Simulation summary

1. HfO<sub>2</sub> (amorphous, 6.7 surface F per nm²), reaction F* + Hf(NEtMe)4 → NEtMe* + HfF(NEtMe)3 (Hf(NEtMe)4 = tetrakis(ethylmethylamido)hafnium), cell footprint 1.19 nm², gas pressure set to 10 Pa: transition-state theory on ωB97M-V//r2SCAN+rVV10 (remark: not checked against measurements; one patch of a glass that a learned potential made; the slab has a lower form) Arrhenius activation energy for desorption of the gaseous product at 250 °C 2.18 eV, log10 k<sub>des</sub> (k<sub>des</sub> in s⁻¹) for the gaseous product at 250 °C 1.4
2. methylated a-SiO<sub>2</sub> representing SiOCH, with surface densities of 2.8 nm⁻² for Si-CH<sub>3</sub> and 1.4 nm⁻² for OH, reaction O-H* + Co(iPr-amd)2 → O-Co(iPr-amd)* + HiPr-amd (Co(iPr-amd)2 = bis(N,N'-diisopropylacetamidinato)cobalt), cell footprint 1.45 nm², gas pressure set to 10 Pa: transition-state theory on rev-vdW-DF2//r2SCAN+rVV10 (remark: not checked against measurements; one patch of a glass that a learned potential made; the slab may have a lower form) Arrhenius activation energy for desorption of the gaseous product at 250 °C 0.85 eV, log10 k<sub>des</sub> (k<sub>des</sub> in s⁻¹) for the gaseous product at 250 °C 11.3
3. amorphous Ta2O5 with 4.7 OH per nm², reaction C2H5O* + H2 → EtOH + H* at a full inhibitor layer of ethanol (bound by EtOH + OH* → C2H5O* + H2O; 4.7 per nm²), 1.27 nm² cell, gas at 10 Pa: transition-state theory on optB88-vdW//r2SCAN+rVV10 (remark: r2SCAN+rVV10 missed its lab check on layers' densities and losses; one patch of a glass that a learned potential made; the slab has a lower form; with estimated vibrations) Arrhenius activation energy for desorption of the gaseous product at 250 °C 0.77 eV, log10 k<sub>des</sub> (k<sub>des</sub> in s⁻¹) for the gaseous product at 250 °C 10.5
4. NH<sub>2</sub>/H-terminated Si(100)-(2×1) (one of each per dimer, all NH<sub>2</sub> on the same side of the dimer row), reaction [C4H9S]* + HfCl4 → Cl* + [C4H9S]HfCl3 at a full inhibitor layer of butanethiol (bound by BuSH + NH2* → C4H9S* + NH3; 3.4 per nm²), less one molecule per cell,, cell footprint 1.18 nm², gas pressure set to 10 Pa: transition-state theory on ωB97M-V//r2SCAN+rVV10 (remark: not checked against measurements; the separated products may be too high; with estimated vibrations) Arrhenius activation energy for desorption of the gaseous product at 250 °C 1.58 eV, log10 k<sub>des</sub> (k<sub>des</sub> in s⁻¹) for the gaseous product at 250 °C 5.4